First-principles data

r2SCAN run on Ba₃GaO₅ (No. 140) finished: volume = 17.2 Å³/atom
r2SCAN run on LiAu₂ (No. 166) finished: volume = 16.2 Å³/atom